Computed values

Calculations on cubic MgO (1 1 0) (Fm-3m) (d_slab = 4.5 Å) with DFT (PBE) (remark: doubtful: it includes the strain energy of another functional's geometry) yield a γ_surf of 2.3 J/m2. When MgO (Fm-3m) is measured, the surface energy is 1.2 J/m² (298 K).
Calculations on Mg-site Ag (Ag_Mg) (site 2 of 2) in hexagonal Mg6AlSn (P-6m2) (1 in every 18 substituted) with DFT (PBEsol) (remark: doubtful: it includes the strain energy of another functional's geometry) yield a ΔE_sub of -0.1 eV.
Calculations on monoclinic ordered Ge0.75Si0.25O2 (P2) with HSE06@PBE yield a computed largest energy gap near the Fermi level of 4.386 eV and a computed energy gap between occupied and unoccupied states of 4.386 eV.
Calculations on monoclinic Ga2Al3P2As3 (0 1 0) (Cm) (d_slab = 7.9 Å) with DFT (PBEsol) yield a CBM depth below vacuum of 4.3 eV.
With r2SCAN meta-GGA, we obtain for the (101) surface of rutile TiO2 (P42/mnm) (12.5 Å film) (remark: doubtful: it includes the strain energy of another functional's geometry) a γ_surf of 1.3 J/m2. In the lab, TiO2 (rutile, P42/mnm) shows a mean surface energy of 2.2 J/m² (surface enthalpy).
Calculations on a neutral lattice vacancy (V_Fe) in α-Fe (calculated in a cell of 32 atoms) with DFT (PBEsol) yield a DOS near EF (about ±0.4 eV) of 1.007 states/eV per atom, a spin polarization P close to the Fermi level of 26.17 % and a maximum spin magnetic moment on a single atom of 2.239 μB.
Calculations on orthorhombic MnFe2Co2 (Imm2) with r2SCAN meta-GGA yield a net magnetic moment μ of 2.3 μB per atom.
Calculations on a neutral Sb vacancy (V_Sb) in a sheet of BiSbSe3 (supercell size: 35 atoms, reference: pure elements) with revTPSS (remark: doubtful: it includes the strain energy of another functional's geometry) yield a formation energy E_f of 2.3 eV.
With EAM (force field), we obtain for cubic TiCo (1 1 0) (Pm-3m) (d_slab = 4.1 Å) a γ_surf of 1.7 J/m2.
Calculations on the (010) surface of IrNiSi2 (Pmc21) (6.0 Å film) with r2SCAN meta-GGA yield a DOS near EF (about ±0.2 eV) of 0.590 states/eV per atom.
Calculations on rhombohedral SnZnTeSe (R3m) with DFT-LDA yield a volume of 27 Å3/atom.
Calculations on a slab cut parallel to the (10-10) plane of GaAs (with a thickness of about 10 Å) with DFT (PBEsol) yield a CBM depth below vacuum of 4.0 eV.
Calculations on orthorhombic CsK3P2O6F2 (Pmn21) with r2SCAN meta-GGA yield a crystal density of 2.993 g cm⁻³, a mean distance to the closest neighbouring atom of 1.903 angstrom, a lattice parameter a of 6.013 angstrom, a length of lattice vector b of 7.710 angstrom, a lattice parameter c of 10.68 angstrom and an avg. distance from K to its 7 NNs of 2.937 angstrom.
Calculations on orthorhombic GeSi2N4 (Imma) with DFT (PBEsol) yield a ΔHf of -0.7 eV/atom.
Calculations on Al-site Sn (Sn_Al) in trigonal BaAlSiH (P3m1) (at a (0001) biaxial strain of +0.5% (ordered structure's axes), site fraction 1/9) with LAK yield a computed largest energy gap near the Fermi level of 0.921 eV and a computed energy gap between occupied and unoccupied states of 0.000 eV.
With DFT (PBE), we obtain for Co-site Cu (Cu_Co) in monoclinic MnCoSb4 (P2/m) (1 in every 4 substituted) a lattice parameter a of 5.736 angstrom, a length of lattice vector b of 3.434 angstrom, a lattice parameter c of 6.576 angstrom, an average distance from the dopant site to its 6 nearest neighbors of 2.674 angstrom and a change in cell volume per atom of 1.345 %.